Simulation summary

compound  space group  method  formation energy from the elements [eV/atom]  observed
Na4NbO4  P2/c  r²SCAN  -2.12  -
Sc6In4S13  C2/m  r²SCAN  -1.65  -
ordered BeAs0.5P0.5  P2_12_12_1  r²SCAN  -0.16  -
VSi2  Ccce  r²SCAN  -0.45  VSi2 (P6222): formation enthalpy = -30 kcal/mol (298 K)
NiIr2Zn  I4/mmm  r²SCAN  -0.01  -
C3Cl2Hf4  P-3m1  r²SCAN  -1.41  -
ordered In0.75Ga0.25Sb  P-43m  r2SCAN+rVV10  -0.19  -
Rh3SiSn2  P-62m  r²SCAN  -0.49  -
silicon sesquitelluride  Cm  HSE06  -0.14  Si2Te3 (P-31c): formation enthalpy = -18.3 kcal/mol, or -0.159 eV/atom (mass spectrometry of vapour)
GeTe2  P-3m1  r2SCAN+D4  0.06  -
yttrium tungstate  P2_1/c  r²SCAN  -2.85  Y2W3O12 (Pbcn): formation enthalpy = -4740 kJ/mol
N4Si2W  P-6m2  r²SCAN  -1.10  -
Ta2V4O9  P3c1  r2SCAN+U  -2.67  -
CSc3Zn  Pm-3m  r²SCAN  -0.51  -
MgHfN2  P3m1  r²SCAN  -1.57  -
Ca4CrRhV2O12  P-1  r2SCAN+U  -2.69  -
NdWN3  Pna21  HSEsol  -1.08  -
AuMg4O12V3  I-42d  HSE06  -2.38  -
AlMoSi  P3_112  r²SCAN  -0.40  -
chalcopyrite magnesium silicon diphosphide  -  r²SCAN  -0.53  -
HgPbSb  P-6m2  r2SCAN+rVV10  0.07  -
In7O12Sn  R-3  r²SCAN  -1.78  -
AgCs2NbTe4  Fddd  r2SCAN+rVV10  -0.82  -
CaN2W  P2_1/m  r²SCAN  -0.93  -